crystal & system & functional & remark & CBM spin splitting (minority − majority) [eV] \\
\hline
indium-doped 4H-SiC (P6_3mc) containing 1.0×10²¹ cm⁻³ of substitutional In_Si (2.08% of that sublattice) & ordered array of neutral impurities on hexagonal (h) sites, 4 nearest-neighbor C, pure host's r2SCAN lattice, local symmetry 3m, spin-orbit coupling neglected & HSE06 on r2SCAN geometries & not checked against measurements; another form is close in energy, and other methods may prefer it; unreliable, as the coarse k-mesh may polarize the carriers falsely; its carriers are neither clearly free nor bound & 0.006 \\
bulk SiGe (F-43m) in which Mg substitutes for 6.25% of the Ge (N_Mg = 1.5×10²¹ cm⁻³) & ordered alloy, periodic dopants in charge state q = 0, undoped lattice parameters from r2SCAN, w/o SOC & HSE06 on r2SCAN geometries & not checked against measurements; unreliable, as the coarse k-mesh may polarize the carriers falsely; its carriers are neither clearly free nor bound & 0.047 \\